Computed values

Q: What does PBEsol give for perovskite SrTiO3 containing 1 Sr vacancy and 2 interstitial H per 4 formula units (most favorable arrangement found, cell and ions relaxed, space group Cm (No. 8), referred to pseudo-cubic axes a ≤ b ≤ c) (remark: the same calculation in r2SCAN+rVV10 missed its lab check; the cell is polar, so this may be a frozen ferroelectric's response; omits the quantum motion that keeps real SrTiO3 non-polar)?
A: The a-axis soft-mode frequency is 112 1/cm, the soft-mode frequency along the b axis is 90 1/cm, the c-axis soft-mode frequency is 69 1/cm, the relative weight of the soft mode in the phonon part of the permittivity (E ∥ a) is 0.17, the soft-mode dielectric strength normalised to the sum over all polar phonons (E ∥ b) is 0.14 and the ratio of the soft-mode dielectric strength to the ionic permittivity along c is 0.14.

Task: estimate the LDA result for TiO2 in the rutile structure with Al on 2 of the Ti sites and 1 O site left vacant in 16 formula units (lowest arrangement found, (100) film at -2% biaxial strain, space group Cm, the ideal rutile cell's axes) (remark: the same calculation in r2SCAN+rVV10 missed its lab check; the rutile cell can't hold a distortion that may lower it; r2SCAN+rVV10 missed a lab check of how strain shifts anatase's soft mode; undoped rutile TiO2 comes out much too soft).
Answer: a-axis soft-mode frequency 92 1/cm, soft-mode frequency along the b axis 92 1/cm, c-axis soft-mode frequency 95 1/cm, relative weight of the soft mode in the phonon part of the permittivity (E ∥ a) 0.35, soft-mode dielectric strength normalised to the sum over all polar phonons (E ∥ b) 0.26 and ratio of the soft-mode dielectric strength to the ionic permittivity along c 0.22

Q: What does PBEsol give for TiO2 in the rutile structure with Y on 2 of the Ti sites and 1 O site left vacant in 8 formula units ((001) film held at -2% biaxial epitaxial strain, most favorable configuration found, Imm2 (No. 44), ideal rutile coordinate system with a ≤ b) (remark: the same calculation in r2SCAN+rVV10 missed its lab check; r2SCAN+rVV10 missed a lab check of how strain shifts anatase's soft mode; undoped rutile TiO2 comes out much too soft)?
A: The a-axis soft-mode frequency is 44 1/cm, the soft-mode frequency along the b axis is 44 1/cm, the c-axis soft-mode frequency is 69 1/cm, the relative weight of the soft mode in the phonon part of the permittivity (E ∥ a) is 0.27, the soft-mode dielectric strength normalised to the sum over all polar phonons (E ∥ b) is 0.27 and the ratio of the soft-mode dielectric strength to the ionic permittivity along c is 0.29.

Q: What does r2SCAN+rVV10 give for perovskite CaTiO3 with 1 Sc and 1 Nb both substituting for Ti per 8 formula units (lowest-energy configuration found, zero stress, space group P1, pseudocubic axes with a ≤ b ≤ c) (remark: this method missed its lab check; the cell is polar, so this may be a frozen ferroelectric's response)?
A: The a-axis soft-mode frequency is 50 1/cm, the soft-mode frequency along the b axis is 50 1/cm, the c-axis soft-mode frequency is 70 1/cm, the relative weight of the soft mode in the phonon part of the permittivity (E ∥ a) is 0.63, the soft-mode dielectric strength normalised to the sum over all polar phonons (E ∥ b) is 0.20 and the ratio of the soft-mode dielectric strength to the ionic permittivity along c is 0.14.

Q: What does LDA give for rutile TiO2 ((100) film at +2% biaxial strain, space group Pnn2, the ideal rutile cell's axes) (remark: the same calculation in r2SCAN+rVV10 missed its lab check; functionals disagree on how polar it is; the cell is polar, so this may be a frozen ferroelectric's response; r2SCAN+rVV10 missed a lab check of how strain shifts anatase's soft mode; undoped rutile TiO2 comes out much too soft)?
A: The a-axis soft-mode frequency is 122 1/cm, the soft-mode frequency along the b axis is 84 1/cm, the c-axis soft-mode frequency is 67 1/cm, the relative weight of the soft mode in the phonon part of the permittivity (E ∥ a) is 0.98, the soft-mode dielectric strength normalised to the sum over all polar phonons (E ∥ b) is 0.99 and the ratio of the soft-mode dielectric strength to the ionic permittivity along c is 1.

Q: What does PBEsol give for PbTiO3 crystallized in a perovskite lattice (fully relaxed, P4mm, pseudocubic setting, a ≤ b ≤ c) (remark: the same calculation in r2SCAN+rVV10 missed its lab check; functionals give different forms of the perovskite cell; the cell is polar, so this may be a frozen ferroelectric's response)?
A: The a-axis soft-mode frequency is 94 1/cm, the soft-mode frequency along the b axis is 94 1/cm, the c-axis soft-mode frequency is 155 1/cm, the relative weight of the soft mode in the phonon part of the permittivity (E ∥ a) is 0.51, the soft-mode dielectric strength normalised to the sum over all polar phonons (E ∥ b) is 0.51 and the ratio of the soft-mode dielectric strength to the ionic permittivity along c is 0.59.

Task: estimate the LDA result for perovskite SrTiO3 with 4 Ba for Sr in 8 formula units (one quasi-random cell, (001) film at +2% biaxial strain, space group Ama2, pseudocubic axes a ≤ b) (remark: the same calculation in r2SCAN+rVV10 missed its lab check; for one orientation of the dopants; the cell is polar, so this may be a frozen ferroelectric's response; r2SCAN+rVV10 missed a lab check of how strain shifts anatase's soft mode; omits the quantum motion that keeps real SrTiO3 non-polar).
Answer: a-axis soft-mode frequency 141 1/cm, soft-mode frequency along the b axis 141 1/cm, c-axis soft-mode frequency 146 1/cm, relative weight of the soft mode in the phonon part of the permittivity (E ∥ a) 0.19, soft-mode dielectric strength normalised to the sum over all polar phonons (E ∥ b) 0.19 and ratio of the soft-mode dielectric strength to the ionic permittivity along c 0.32

Q: What does PBEsol give for SrTiO3 crystallized in a perovskite lattice (P1 film in (110) orientation, strained -0.5% along both in-plane directions, a ≤ b in the pseudocubic basis) (remark: the same calculation in r2SCAN+rVV10 missed its lab check; functionals disagree on whether it's polar; the cell is polar, so this may be a frozen ferroelectric's response; its symmetry isn't settled; r2SCAN+rVV10 missed a lab check of how strain shifts anatase's soft mode; omits the quantum motion that keeps real SrTiO3 non-polar)?
A: The a-axis soft-mode frequency is 23 1/cm, the soft-mode frequency along the b axis is 23 1/cm, the c-axis soft-mode frequency is 36 1/cm, the relative weight of the soft mode in the phonon part of the permittivity (E ∥ a) is 0.58, the soft-mode dielectric strength normalised to the sum over all polar phonons (E ∥ b) is 0.58 and the ratio of the soft-mode dielectric strength to the ionic permittivity along c is 0.36.

Q: What does LDA give for rutile TiO2 with 1 Lu for Ti and 1 interstitial H in 8 formula units (lowest arrangement found, stress-free, space group P1, the ideal rutile cell's axes a ≤ b) (remark: the same calculation in r2SCAN+rVV10 missed its lab check; undoped rutile TiO2 comes out much too soft)?
A: The a-axis soft-mode frequency is 177 1/cm, the soft-mode frequency along the b axis is 177 1/cm, the c-axis soft-mode frequency is 104 1/cm, the relative weight of the soft mode in the phonon part of the permittivity (E ∥ a) is 0.32, the soft-mode dielectric strength normalised to the sum over all polar phonons (E ∥ b) is 0.61 and the ratio of the soft-mode dielectric strength to the ionic permittivity along c is 0.22.

Task: estimate the PBEsol result for rutile TiO2 ((101) film strained 25% of the way to the lattice of RuO2, space group P21/c, the ideal rutile cell's axes) (remark: the same calculation in r2SCAN+rVV10 missed its lab check; its symmetry isn't settled; r2SCAN+rVV10 missed a lab check of how strain shifts anatase's soft mode; undoped rutile TiO2 comes out much too soft).
Answer: a-axis soft-mode frequency 68 1/cm, soft-mode frequency along the b axis 99 1/cm, c-axis soft-mode frequency 68 1/cm, relative weight of the soft mode in the phonon part of the permittivity (E ∥ a) 0.12, soft-mode dielectric strength normalised to the sum over all polar phonons (E ∥ b) 0.97 and ratio of the soft-mode dielectric strength to the ionic permittivity along c 0.96

Task: estimate the r2SCAN+rVV10 result for Ca-substituted perovskite SrHfO3 (4 Ca on Sr sites per 8 formula units) (single SQS cell, stress σ = 0, SG Pm, pseudocubic setting with a ≤ b ≤ c) (remark: this method missed its lab check; the perovskite cell's tilts and polarity may come from its cation order).
Answer: a-axis soft-mode frequency 138 1/cm, soft-mode frequency along the b axis 194 1/cm, c-axis soft-mode frequency 194 1/cm, relative weight of the soft mode in the phonon part of the permittivity (E ∥ a) 0.17, soft-mode dielectric strength normalised to the sum over all polar phonons (E ∥ b) 0.19 and ratio of the soft-mode dielectric strength to the ionic permittivity along c 0.13

Task: estimate the r2SCAN+rVV10 result for a (110)-stacked superlattice of MgO and BeO, both in the sodium chloride structure (cation planes per layer: 4 and 2, stress: zero, space group: P21, axes: pseudocubic with a ≤ b) (remark: this method missed its lab check).
Answer: a-axis soft-mode frequency 203 1/cm, soft-mode frequency along the b axis 341 1/cm, c-axis soft-mode frequency 250 1/cm, relative weight of the soft mode in the phonon part of the permittivity (E ∥ a) 0.20, soft-mode dielectric strength normalised to the sum over all polar phonons (E ∥ b) 0.20 and ratio of the soft-mode dielectric strength to the ionic permittivity along c 0.11

Q: What does PBEsol give for KNbO3 crystallized in a perovskite lattice (+1% biaxial strain in the (001) film plane, Amm2 symmetry, axes of the pseudocubic cell with a ≤ b) (remark: the same calculation in r2SCAN+rVV10 missed its lab check; the cell is polar, so this may be a frozen ferroelectric's response; r2SCAN+rVV10 missed a lab check of how strain shifts anatase's soft mode)?
A: The a-axis soft-mode frequency is 243 1/cm, the soft-mode frequency along the b axis is 243 1/cm, the c-axis soft-mode frequency is 77 1/cm, the relative weight of the soft mode in the phonon part of the permittivity (E ∥ a) is 0.22, the soft-mode dielectric strength normalised to the sum over all polar phonons (E ∥ b) is 0.22 and the ratio of the soft-mode dielectric strength to the ionic permittivity along c is 0.98.

Task: estimate the r2SCAN+rVV10 result for an anatase cell of 8 TiO2 units with 4 of its titanium atoms replaced by tin (SG P2221, 1 SQS cell, unstressed, ideal-anatase axes a ≤ b) (remark: this method missed its lab check).
Answer: a-axis soft-mode frequency 44 1/cm, soft-mode frequency along the b axis 44 1/cm, c-axis soft-mode frequency 315 1/cm, relative weight of the soft mode in the phonon part of the permittivity (E ∥ a) 0.23, soft-mode dielectric strength normalised to the sum over all polar phonons (E ∥ b) 0.23 and ratio of the soft-mode dielectric strength to the ionic permittivity along c 0.13

Task: estimate the PBEsol result for rutile TiO2 (pseudomorphic (101) film on MoO2, P1 symmetry, referred to the ideal rutile axes) (remark: the same calculation in r2SCAN+rVV10 missed its lab check; r2SCAN+rVV10 missed a lab check of how strain shifts anatase's soft mode; undoped rutile TiO2 comes out much too soft).
Answer: a-axis soft-mode frequency 110 1/cm, soft-mode frequency along the b axis 99 1/cm, c-axis soft-mode frequency 110 1/cm, relative weight of the soft mode in the phonon part of the permittivity (E ∥ a) 0.59, soft-mode dielectric strength normalised to the sum over all polar phonons (E ∥ b) 0.11 and ratio of the soft-mode dielectric strength to the ionic permittivity along c 0.21

Task: estimate the LDA result for a (110)-stacked superlattice of MgO and BeO, both in the sodium chloride structure (cation planes per layer: 2 and 2, stress: zero, space group: P1, axes: pseudocubic with a ≤ b) (remark: the same calculation in r2SCAN+rVV10 missed its lab check; the rock-salt cell is probably only metastable).
Answer: a-axis soft-mode frequency 378 1/cm, soft-mode frequency along the b axis 363 1/cm, c-axis soft-mode frequency 301 1/cm, relative weight of the soft mode in the phonon part of the permittivity (E ∥ a) 0.18, soft-mode dielectric strength normalised to the sum over all polar phonons (E ∥ b) 0.12 and ratio of the soft-mode dielectric strength to the ionic permittivity along c 0.12

Task: estimate the PBEsol result for CaHfO3 crystallized in a perovskite lattice (film orientation: (001), biaxial strain: -2%, SG: P21/m, axes: pseudocubic, a ≤ b) (remark: the same calculation in r2SCAN+rVV10 missed its lab check; r2SCAN+rVV10 missed a lab check of how strain shifts anatase's soft mode).
Answer: a-axis soft-mode frequency 194 1/cm, soft-mode frequency along the b axis 80 1/cm, c-axis soft-mode frequency 109 1/cm, relative weight of the soft mode in the phonon part of the permittivity (E ∥ a) 0.16, soft-mode dielectric strength normalised to the sum over all polar phonons (E ∥ b) 0.11 and ratio of the soft-mode dielectric strength to the ionic permittivity along c 0.17

Q: What does r2SCAN+rVV10 give for rutile-type TiO2 with 2 Ga and 1 Mo substituted on the Ti sublattice per 8-formula-unit cell (lowest-energy configuration found, zero stress, space group Imm2, ideal rutile axes a ≤ b) (remark: this method missed its lab check; the cell is polar, so this may be a frozen ferroelectric's response; undoped rutile TiO2 comes out much too soft)?
A: The a-axis soft-mode frequency is 81 1/cm, the soft-mode frequency along the b axis is 81 1/cm, the c-axis soft-mode frequency is 131 1/cm, the relative weight of the soft mode in the phonon part of the permittivity (E ∥ a) is 0.44, the soft-mode dielectric strength normalised to the sum over all polar phonons (E ∥ b) is 0.44 and the ratio of the soft-mode dielectric strength to the ionic permittivity along c is 0.36.

Q: What does PBEsol give for Hf-substituted perovskite SrTiO3 (1 Hf on Ti sites per 4 formula units) (P1 film in (001) orientation, strained -1% along both in-plane directions, a ≤ b in the pseudocubic basis) (remark: the same calculation in r2SCAN+rVV10 missed its lab check; functionals give different space groups; for one orientation of the dopants; the cell is polar, so this may be a frozen ferroelectric's response; r2SCAN+rVV10 missed a lab check of how strain shifts anatase's soft mode; omits the quantum motion that keeps real SrTiO3 non-polar)?
A: The a-axis soft-mode frequency is 28 1/cm, the soft-mode frequency along the b axis is 29 1/cm, the c-axis soft-mode frequency is 162 1/cm, the relative weight of the soft mode in the phonon part of the permittivity (E ∥ a) is 0.19, the soft-mode dielectric strength normalised to the sum over all polar phonons (E ∥ b) is 0.23 and the ratio of the soft-mode dielectric strength to the ionic permittivity along c is 0.36.

Task: estimate the r2SCAN+rVV10 result for Ba-substituted perovskite SrTiO3 (1 Ba on Sr sites per 4 formula units) ((110)-oriented Pm film, misfit strain u_m = 0%, pseudocubic lattice vectors ordered a ≤ b) (remark: this method missed its lab check; for one orientation of the dopants; the cell is polar, so this may be a frozen ferroelectric's response; r2SCAN+rVV10 missed a lab check of how strain shifts anatase's soft mode; omits the quantum motion that keeps real SrTiO3 non-polar).
Answer: a-axis soft-mode frequency 92 1/cm, soft-mode frequency along the b axis 92 1/cm, c-axis soft-mode frequency 92 1/cm, relative weight of the soft mode in the phonon part of the permittivity (E ∥ a) 0.13, soft-mode dielectric strength normalised to the sum over all polar phonons (E ∥ b) 0.13 and ratio of the soft-mode dielectric strength to the ionic permittivity along c 0.71

Q: What does PBEsol give for anatase TiO2 with 2 In for Ti and 2 interstitial H in 8 formula units (lowest arrangement found, stress-free, space group P1, the ideal anatase cell's axes a ≤ b) (remark: the same calculation in r2SCAN+rVV10 missed its lab check)?
A: The a-axis soft-mode frequency is 148 1/cm, the soft-mode frequency along the b axis is 60 1/cm, the c-axis soft-mode frequency is 203 1/cm, the relative weight of the soft mode in the phonon part of the permittivity (E ∥ a) is 0.12, the soft-mode dielectric strength normalised to the sum over all polar phonons (E ∥ b) is 0.12 and the ratio of the soft-mode dielectric strength to the ionic permittivity along c is 0.17.

Q: What does r2SCAN+rVV10 give for BaSnO3 crystallized in a perovskite lattice ((111) epilayer with -2% biaxial strain, sp. gr. R-3m, pseudocubic a ≤ b ≤ c) (remark: this method missed its lab check; r2SCAN+rVV10 missed a lab check of how strain shifts anatase's soft mode)?
A: The a-axis soft-mode frequency is 129 1/cm, the soft-mode frequency along the b axis is 129 1/cm, the c-axis soft-mode frequency is 129 1/cm, the relative weight of the soft mode in the phonon part of the permittivity (E ∥ a) is 0.14, the soft-mode dielectric strength normalised to the sum over all polar phonons (E ∥ b) is 0.14 and the ratio of the soft-mode dielectric strength to the ionic permittivity along c is 0.14.

Task: estimate the r2SCAN+rVV10 result for perovskite SrTiO3 with 2 Gd substituting for Sr and 1 Sr vacancy per 8 formula units (lowest arrangement found, stress-free, space group Pmm2, pseudocubic axes a ≤ b ≤ c) (remark: this method missed its lab check; the cell is polar, so this may be a frozen ferroelectric's response; omits the quantum motion that keeps real SrTiO3 non-polar).
Answer: a-axis soft-mode frequency 98 1/cm, soft-mode frequency along the b axis 98 1/cm, c-axis soft-mode frequency 143 1/cm, relative weight of the soft mode in the phonon part of the permittivity (E ∥ a) 0.23, soft-mode dielectric strength normalised to the sum over all polar phonons (E ∥ b) 0.23 and ratio of the soft-mode dielectric strength to the ionic permittivity along c 0.17

Task: estimate the PBEsol result for the Ruddlesden-Popper phase Sr2TiO4 (epitaxial (001) film at 0% misfit strain, I4/mmm symmetry, axes referred to the undistorted Ruddlesden-Popper cell, a ≤ b) (remark: the same calculation in r2SCAN+rVV10 missed its lab check; r2SCAN+rVV10 missed a lab check of how strain shifts anatase's soft mode).
Answer: a-axis soft-mode frequency 125 1/cm, soft-mode frequency along the b axis 125 1/cm, c-axis soft-mode frequency 212 1/cm, relative weight of the soft mode in the phonon part of the permittivity (E ∥ a) 0.80, soft-mode dielectric strength normalised to the sum over all polar phonons (E ∥ b) 0.80 and ratio of the soft-mode dielectric strength to the ionic permittivity along c 0.32

Q: What does LDA give for rutile-type TiO2 with 2 substitutional Ga on the Ti sublattice and 2 interstitial H per 8-formula-unit cell (most stable ordering identified (P1), optimized at zero stress, undistorted rutile axes labeled so that a ≤ b) (remark: the same calculation in r2SCAN+rVV10 missed its lab check; undoped rutile TiO2 comes out much too soft)?
A: The a-axis soft-mode frequency is 93 1/cm, the soft-mode frequency along the b axis is 101 1/cm, the c-axis soft-mode frequency is 119 1/cm, the relative weight of the soft mode in the phonon part of the permittivity (E ∥ a) is 0.15, the soft-mode dielectric strength normalised to the sum over all polar phonons (E ∥ b) is 0.34 and the ratio of the soft-mode dielectric strength to the ionic permittivity along c is 0.16.

Q: What does LDA give for rutile-structured TiO2 with Ti-site Zr substitution (1 in 8 f.u.) ((110) film at -2% biaxial strain, space group Imm2, the ideal rutile cell's axes a ≤ b) (remark: the same calculation in r2SCAN+rVV10 missed its lab check; for one orientation of the dopants; the cell is polar, so this may be a frozen ferroelectric's response; r2SCAN+rVV10 missed a lab check of how strain shifts anatase's soft mode; undoped rutile TiO2 comes out much too soft)?
A: The a-axis soft-mode frequency is 152 1/cm, the soft-mode frequency along the b axis is 152 1/cm, the c-axis soft-mode frequency is 220 1/cm, the relative weight of the soft mode in the phonon part of the permittivity (E ∥ a) is 0.55, the soft-mode dielectric strength normalised to the sum over all polar phonons (E ∥ b) is 0.55 and the ratio of the soft-mode dielectric strength to the ionic permittivity along c is 0.75.

Q: What does PBEsol give for anatase TiO2 co-doped with 2 La and 1 W on Ti sites per 8 formula units (lowest in energy of the arrangements tried, cell shape and volume relaxed, space group P1, parent anatase cell axes with a ≤ b) (remark: the same calculation in r2SCAN+rVV10 missed its lab check; the anatase cell is probably only metastable; the anatase cell is partly reconstructed)?
A: The a-axis soft-mode frequency is 46 1/cm, the soft-mode frequency along the b axis is 483 1/cm, the c-axis soft-mode frequency is 107 1/cm, the relative weight of the soft mode in the phonon part of the permittivity (E ∥ a) is 0.13, the soft-mode dielectric strength normalised to the sum over all polar phonons (E ∥ b) is 0.11 and the ratio of the soft-mode dielectric strength to the ionic permittivity along c is 0.11.

Q: What does LDA give for TiO2 in the rutile structure with Ga on 2 of the Ti sites and 1 O site left vacant in 8 formula units ((110) film, biaxial strain ε = -2%, minimum-energy configuration among those sampled, Cm space group, ideal rutile coordinates with a ≤ b) (remark: the same calculation in r2SCAN+rVV10 missed its lab check; for one orientation of the dopants; the cell is polar, so this may be a frozen ferroelectric's response; r2SCAN+rVV10 missed a lab check of how strain shifts anatase's soft mode; undoped rutile TiO2 comes out much too soft)?
A: The a-axis soft-mode frequency is 61 1/cm, the soft-mode frequency along the b axis is 61 1/cm, the c-axis soft-mode frequency is 314 1/cm, the relative weight of the soft mode in the phonon part of the permittivity (E ∥ a) is 0.62, the soft-mode dielectric strength normalised to the sum over all polar phonons (E ∥ b) is 0.62 and the ratio of the soft-mode dielectric strength to the ionic permittivity along c is 0.14.

Task: estimate the PBEsol result for TiO2 in the rutile structure with B on 2 of the Ti sites and 1 O site left vacant in 12 formula units (most stable ordering identified (P1), optimized at zero stress, undistorted rutile axes labeled so that a ≤ b) (remark: the same calculation in r2SCAN+rVV10 missed its lab check; the rutile cell is partly reconstructed; the rutile cell can't hold a distortion that may lower it; the cell is polar, so this may be a frozen ferroelectric's response; undoped rutile TiO2 comes out much too soft).
Answer: a-axis soft-mode frequency 125 1/cm, soft-mode frequency along the b axis 81 1/cm, c-axis soft-mode frequency 94 1/cm, relative weight of the soft mode in the phonon part of the permittivity (E ∥ a) 0.15, soft-mode dielectric strength normalised to the sum over all polar phonons (E ∥ b) 0.28 and ratio of the soft-mode dielectric strength to the ionic permittivity along c 0.16

Q: What does r2SCAN+rVV10 give for rutile TiO2 ((110) film clamped to the lattice of IrO2, space group Cmm2, the ideal rutile cell's axes a ≤ b) (remark: this method missed its lab check; the cell is polar, so this may be a frozen ferroelectric's response; r2SCAN+rVV10 missed a lab check of how strain shifts anatase's soft mode; undoped rutile TiO2 comes out much too soft)?
A: The a-axis soft-mode frequency is 166 1/cm, the soft-mode frequency along the b axis is 166 1/cm, the c-axis soft-mode frequency is 251 1/cm, the relative weight of the soft mode in the phonon part of the permittivity (E ∥ a) is 0.48, the soft-mode dielectric strength normalised to the sum over all polar phonons (E ∥ b) is 0.48 and the ratio of the soft-mode dielectric strength to the ionic permittivity along c is 0.92.

Q: What does LDA give for a (110) superlattice of rock-salt MgO and CaO (3 and 1 cation planes in turn, stress-free, space group Pmmm, pseudocubic axes a ≤ b) (remark: the same calculation in r2SCAN+rVV10 missed its lab check)?
A: The a-axis soft-mode frequency is 171 1/cm, the soft-mode frequency along the b axis is 171 1/cm, the c-axis soft-mode frequency is 247 1/cm, the relative weight of the soft mode in the phonon part of the permittivity (E ∥ a) is 0.33, the soft-mode dielectric strength normalised to the sum over all polar phonons (E ∥ b) is 0.33 and the ratio of the soft-mode dielectric strength to the ionic permittivity along c is 0.49.

Task: estimate the LDA result for a (001)-stacked superlattice of SrO and BaO, both in the sodium chloride structure (2/1 cation monolayers per period, no external stress, I4/mmm phase, a ≤ b in pseudocubic notation) (remark: the same calculation in r2SCAN+rVV10 missed its lab check).
Answer: a-axis soft-mode frequency 145 1/cm, soft-mode frequency along the b axis 145 1/cm, c-axis soft-mode frequency 78 1/cm, relative weight of the soft mode in the phonon part of the permittivity (E ∥ a) 0.84, soft-mode dielectric strength normalised to the sum over all polar phonons (E ∥ b) 0.84 and ratio of the soft-mode dielectric strength to the ionic permittivity along c 0.96